[HSE06] MgSnI5Br, sheet (remark: doubtful): electron affinity = 5.3 eV
[PBEsol] tantalum digermanide, (0001)-oriented film, thickness ≈ 9 Å, W substituted for the outermost Ta: mean distance to the nearest neighbour = 2.576 Å, height between the outermost atoms = 7.114 Å, distance from a replaced site to the nearest atom of the rest of the film = 2.489 Å
[PBEsol] tetragonal diiron silicide (space group I4/mmm), Ga-on-Si substitution, 1 out of 9: density of states within about 0.4 eV of the Fermi level = 0.883 states/eV per atom, spin polarisation near the Fermi level = 24.80 %, net spin moment of the cell = 20.03 μB, largest spin moment on one atom = 1.246 μB
[PBEsol] tetragonal NbTaMgO6 (space group P-42_1m), (1 0 0) surface plane, 7.1-Å-thick slab: mean distance to the nearest neighbour = 1.909 Å, distance between the film's outermost nuclei = 6.807 Å, shortest distance between two atoms = 1.796 Å
[r2SCAN] rock-salt cadmium telluride (space group Fm-3m) (remark: doubtful): density of states within about 0.4 eV of the Fermi level = 0.285 states/eV per atom
[HSE06] hexagonal Bi2ZnCdK2 (space group P-6m2), (11-20) surface plane, 4.8-Å-thick slab: ionization potential = 3.9 eV
[SCAN] orthorhombic hafnium germanate (space group Cmmm), N-on-O substitution (next to 1 Ge and 2 Hf), 12.5% N-doped: calculated widest gap near the Fermi level = 0.365 eV, calculated gap between filled and empty levels = 0.365 eV
[PBEsol] Sn2ZrPtS8, sheet: mean distance to the nearest neighbour = 2.454 Å, height between the outermost atoms = 3.017 Å, lattice constant a = 7.129 Å, lattice constant b = 12.58 Å, mean distance from Pt to its 6 nearest neighbours = 2.397 Å, mean distance from Zr to its 6 nearest neighbours = 2.572 Å
[PBE] tetragonal silicon dioxide (space group I-4), (1 1 0) surface plane, 12.5-Å-thick slab: electron affinity = 4.4 eV [lab value: SiO2 (phase not stated): electron affinity = 0.9 eV]
[PBEsol] monoclinic PdSeS (space group P2_1/c), (0 0 1) surface plane, 8.4-Å-thick slab: surface energy = 0.6 J/m2
[PBE] Hf2TiN3 (space group Immm), (010) surface, 6.7 Å film: mean distance to the nearest neighbour = 2.160 Å, distance between the film's outermost nuclei = 4.661 Å, shortest distance between two atoms = 2.037 Å
[LDA] monoclinic PdPt3GeSi3 (space group Pm), (100) biaxial strain ε_∥ = +1.5%, ordered-cell indexing: density of states within about 0.4 eV of the Fermi level = 0.275 states/eV per atom